First-principles data

* tetragonal Ni₂CrO₅ (I4₁/amd), (001)-oriented surface: r2SCAN+U surface energy γ 0.87 J/m²
* trigonal Bi₂MnO₆ (P312): r2SCAN meta-GGA enthalpy of formation -1.38 eV/atom
* ScZrFe3Ge (P63mc), (10-10) surface: r2SCAN meta-GGA E_vac − EF 4.47 eV
* Ti12MnC6 (R-3): r2SCAN meta-GGA (remark: the magnetic order is undecided) magnetic moment 0.18 μB/atom
* MgTa2N4 (Cc): B3LYP calculated VBM–CBM gap 2.96 eV
* tetragonal Au₅BO₄ (P4̄2m): r2SCAN meta-GGA calculated VBM–CBM gap 0.00 eV
* tetragonal V₂FeIr (P4̄m2): r2SCAN meta-GGA cell volume per atom 13.2 Å³ per atom
* CaMg3Te4 (P4/mmm): HSE06 hybrid DFT calculated VBM–CBM gap 0.91 eV
* orthorhombic PtGaAl (Cmce): r2SCAN meta-GGA enthalpy of formation -0.77 eV/atom
* YRh (Cmcm): r2SCAN meta-GGA enthalpy of formation -0.81 eV/atom [measured: YRh (Pm-3m): formation enthalpy = -152 kJ/mol (298 K, high temperature calorimetry)]
* double perovskite Ba₂YOsO₆: r2SCAN meta-GGA crystal density 7.36 g/cm³, decomposition energy ΔEd (compound minus competing phases) -99 meV atom⁻¹, cohesive energy per atom 6.11 eV/atom
* hexagonal HfWC₂ (P6₃/mmc): r2SCAN meta-GGA bulk modulus B 322 GPa
* CuNi2CrO6 (P21/m): r2SCAN+U total DOS at the Fermi energy 0.042 per eV per atom
* cubic RbPoO₃ (Pm3̄m): r2SCAN meta-GGA G-modulus 84 GPa, modulus of elasticity 207 GPa
* monoclinic MoCo (P2₁/m), (001)-oriented surface: GGA-PBEsol surface energy γ 2.77 J/m²
* triclinic Cr₂RuS₅ (P1̄): r2SCAN+rVV10 crystal density 4.74 g/cm³, decomposition energy ΔEd (compound minus competing phases) 54 meV atom⁻¹, cohesive energy per atom 4.58 eV/atom